Task: estimate the HISS result for an O vacancy near the interface of SiO2 on Si(110) (5.5 Å into the amorphous SiO2 from interface 2, at a site bonded to 2 Si) (remark: one site in one model; shallow levels aren't counted).
Answer: thermodynamically stable charge state across the entire band gap of Si 0.00 e